First-principles data

Formula & Symmetry & Functional & Highest polar longitudinal frequency [cm-1] \\
\hline
CoCuO6Te & Pc, #7 & r²SCAN+U and HSE06 & 759 \\
AgAlCd2Se4 & I-42m, #121 & r²SCAN and r²SCAN+rVV10 & 372 \\
CdCu2SSe3Si & Cm, #8 & DFT (r2SCAN) & 481 \\
MnSbSe2Br & Pnma & r²SCAN+rVV10 and PBEsol+U & 231 \\
Ca2CrZrO6 & P21/c & r²SCAN+U and HSE06 & 784 \\
F2OSi & Pbcm, #57 & r²SCAN and r²SCAN+rVV10 & 1290 \\
RhSnTe & P21/c, #14 & DFT (r2SCAN) & 236 \\
scandium niobate (ScNbO4) & I41/a, #88 & DFT (r2SCAN) & 831 \\
Al4Ba3F4O16Sr9 & P422, #89 & DFT (r2SCAN) & 808 \\
stibnite Sb2S3 & Pnma & r²SCAN and r²SCAN+rVV10 & 345 \\
thallium nitrite (TlNO2) & P3121, #152 & DFT (r2SCAN) & 1322 \\
tin(II) chloride phosphate (Sn2(PO4)Cl) & Ama2, #40 & DFT (r2SCAN) & 1117 \\
Cu2O2SSeY2 & P4mm, #99 & DFT (r2SCAN) & 590 \\
Ba3S2Te & P-3m1, #164 & r²SCAN and r²SCAN+rVV10 & 237 \\
ScSiTe3 & P-31m, #162 & r²SCAN and r²SCAN+rVV10 & 369 \\
GeRhS & P21, #4 & DFT (r2SCAN) & 398 \\